Ac3Cu2RuO9 (space group C2/m, no. 12) by r²SCAN => size of the spin moment per copper atom with spin-orbit interaction included 0.52 μ_B, size of the spin moment per ruthenium atom with spin-orbit interaction included 1.53 μ_B
FePd2Pt (space group P4/mmm, no. 123) by r²SCAN => average partial charge on iron by Bader partitioning 0.92 e, average partial charge on palladium by Bader partitioning -0.17 e, average partial charge on platinum by Bader partitioning -0.58 e
CaRu2Al10 (space group Cmcm, no. 63) by r²SCAN => average partial charge on calcium by Bader partitioning 1.32 e, average partial charge on ruthenium by Bader partitioning -5.21 e, average partial charge on aluminum by Bader partitioning 0.91 e
CsNa2TiCl6 (space group P1, no. 1) by r2SCAN+U+rVV10 shifted to the HSE06 gap => E_onset (direct absorption, α = 1/μm) 2.96 eV, theoretical onset energy in excess of the band gap Eg 0.19 eV, E_onset (direct absorption, α = 10/μm) 5.01 eV, direct optical absorption coefficient α at λ = 589 nm 0.00 per μm, ideal solar cell efficiency for a 0.5 μm thick absorber with direct absorption only 1.5 %
Ag2AuTe2 (space group C2/m, no. 12) by r2SCAN+rVV10 => CIE 1976 lightness 71, a* value 4, CIELAB b* (+ yellow, − blue) 2, C* 4
BaNiSn3 (space group Pmn21, no. 31) by r²SCAN => resistivity × MFP, worst axis 77.9 ×10⁻¹⁶ Ω m²
NbV2Ir (space group Ama2, no. 40) by r²SCAN => real part ε1 of the complex permittivity for 633 nm light -5.4, ε2 at 633 nm 40
Cu6Zn2Al (space group C2/m) by r²SCAN => average QTAIM atomic volume of Cu 12.9 Å3, average QTAIM atomic volume of Zn 12.3 Å3, average QTAIM atomic volume of Al 8.1 Å3
CaMgCuGe2 (space group I-4m2, no. 119) by r²SCAN => imaginary part of the interband dielectric function at 3 eV 13, imaginary part of the interband dielectric function at 5 eV 8.8
FeNiGa (space group P3m1, no. 156) by r²SCAN => elastic constant C11 311 GPa, elastic constant C12 128 GPa, elastic constant C13 91.7 GPa, elastic constant C33 296 GPa, elastic constant C44 65.4 GPa, elastic constant C14 -41.9 GPa
BaUON2 (space group P4/mmm, no. 123) by HSE06 => theoretical electronic band gap 1.44 eV
AgAl (space group P21/m) by r²SCAN => wavelength of the dip in R(λ) 610 nm, R at the reflectance dip 65 %
ordered Ba1.5Ca1.5MoN4 (space group P212121, no. 19) by r²SCAN => effective hole mass parallel to a 4.9 m_0, hole effective mass along the c axis 7.7 m_0, m*h,b 14 m_0
LaY3Mn4Si4 (space group P4mm, no. 99) by r²SCAN => theoretical electronic band gap 0.00 eV
SrHfZr2N4 (space group R3m) by r²SCAN => shear modulus 143 GPa, Young's modulus (Y) 350 GPa, Poisson's ratio 0.22, ρ 8.00 g/cm^3, inverse volume compressibility 208 GPa, elastic anisotropy (universal index) 0.07
Ca3ReO6 (space group P21/c) by r²SCAN => elastic constant C44 60.2 GPa, elastic constant C55 56.3 GPa, elastic constant C66 68.9 GPa, elastic constant C15 -0.7 GPa, elastic constant C25 12.5 GPa, elastic constant C35 -11.8 GPa
K4OBr2 (space group I4/mmm, no. 139) by r2SCAN+rVV10 => average partial charge on potassium by Bader partitioning 0.80 e, average partial charge on oxygen by Bader partitioning -1.51 e, average partial charge on bromine by Bader partitioning -0.85 e
Ca2Ni3PdP4 (space group P-4m2, no. 115) by r²SCAN => R(450 nm) 36 %, R(550 nm) 53 %, R(633 nm) 59 %, R(650 nm) 59 %
Rh2Ga (space group P63/mmc) by r²SCAN => R(450 nm) 63 %, R(550 nm) 65 %, R(633 nm) 61 %, R(650 nm) 60 %
MnGeOTe (space group P21/m, no. 11) by r²SCAN => largest sphere-integrated spin magnetic moment 4.24 μ_B
PrRh3B2 (space group P6/mmm, no. 191) by r²SCAN => Pr-5d N(EF) per eV per Pr atom 0.75, Rh-4d N(EF) per eV per Rh atom 0.48, B-2p N(EF) per eV per B atom 0.31
YAuZnIn (space group F-43m) by r²SCAN => N(EF) including spin-orbit coupling 0.28 per eV per atom
Ba3Ir4Ge4 (space group I-43m) by r²SCAN => Ba-5d N(EF) per eV per Ba atom 0.44, Ir-5d N(EF) per eV per Ir atom 0.61, Ge-4s N(EF) per eV per Ge atom 0.064, Ge-4p N(EF) per eV per Ge atom 0.42
Y3Tl5 (space group Cmcm, no. 63) by r²SCAN => imaginary part of the interband dielectric function at 3 eV 13, imaginary part of the interband dielectric function at 5 eV 7.0